crystal & symmetry & functional & bulk modulus K [GPa] \\
\hline
Y$_{4}$P$_{3}$S & I4/mmm & r²SCAN & 93 \\
SrLa$_{4}$ON$_{4}$ & I4/m & r²SCAN & 117 \\